crystal, case, theory, Ca-O distance to the leaving ligand in the reactant [Å], Ca-N distance to the leaving ligand in the reactant [Å], total Wiberg-Mayer bond order to the leaving ligand, Bader charge on the leaving ligand in the reactant [e], electronic dissociation energy to unrelaxed fragments [kJ/mol]
the gas-phase reaction Ca(dmae)2 → Ca(dmae) + dmae, dmae: 2-dimethylaminoethoxo, PBE0-D3(BJ), 2.128, 2.527, 0.38, -0.80, 473